First-principles data

[PBEsol on r²SCAN geometries] ZrC (zirconium carbide) [No. 225], Fe dissolved, chemical potentials bounded by the elemental phases or spontaneous vacancy formation, competing compounds not considered (remark: the same calculation in r2SCAN missed its lab check): activation energy for C-vacancy-mediated diffusion at equilibrium under Zr-rich conditions, referenced to the most stable site = 1.89 eV, equilibrium activation energy Q for diffusion via C vacancies in the C-rich limit, measured from its lowest-energy site = 4.79 eV